{"compound": "(010) orthorhombic W3Nb2 surface", "space_group": "Fmmm", "system": "4.5 Å thick layer", "method": "DFT-PBEsol", "surface energy σ [J/m2]": 3.07}
{"compound": "RbAuBr3", "space_group": "C2/m", "system": "(010) surface, 7.5 Å film", "method": "DFT-PBE", "surface energy σ [J/m2]": 0.09}
{"compound": "(100) orthorhombic AlFeF5 surface", "space_group": "Immm", "system": "3.6 Å thick layer", "method": "DFT-PBEsol", "surface energy σ [J/m2]": 0.49}
{"compound": "(11-20) rhombohedral ordered In0.8Ga0.2As surface", "space_group": "R3m", "system": "8.5 Å thick layer", "method": "DFT-r2SCAN", "remark": "doubtful: it includes the strain energy of another functional's geometry", "surface energy σ [J/m2]": 0.55}
{"compound": "(100) orthorhombic chromium(III) tantalate surface", "space_group": "Cmmm", "system": "6.5 Å thick layer", "method": "DFT-PBEsol", "surface energy σ [J/m2]": 1.43}
{"compound": "AlN", "space_group": "F-43m", "system": "(110) surface, 6.2 Å film", "method": "DFT-PBEsol", "surface energy σ [J/m2]": 2.40}
{"compound": "TaNbFe4Al2", "space_group": "R-3m", "system": "(11-20) surface, 8.4 Å film", "method": "MACE-MPA-0 (machine-learned potential)", "surface energy σ [J/m2]": 2.16}
{"compound": "(100) orthorhombic ordered In0.5Ga0.5P surface", "space_group": "Pmn2_1", "system": "8.0 Å thick layer", "method": "DFT-PBEsol", "surface energy σ [J/m2]": 0.73}
{"compound": "epsilon-FeSi", "space_group": "P213", "system": "(001) surface, 4.4 Å film", "method": "SCAN", "remark": "doubtful: it includes the strain energy of another functional's geometry", "surface energy σ [J/m2]": 2.81}
{"compound": "(100) orthorhombic CuNiCo surface", "space_group": "Imm2", "system": "3.7 Å thick layer", "method": "PET-OMat-S (machine-learned potential)", "surface energy σ [J/m2]": 2.18}
{"compound": "(0001) trigonal tellurium surface", "space_group": "P3_121", "system": "8.0 Å thick layer", "method": "r²SCAN+rVV10", "remark": "doubtful: it includes the strain energy of another functional's geometry", "surface energy σ [J/m2]": 0.82}
{"compound": "(010) monoclinic TaBiBa2O6 surface", "system": "6.1 Å thick layer", "method": "DFT-PBE", "surface energy σ [J/m2]": 0.46}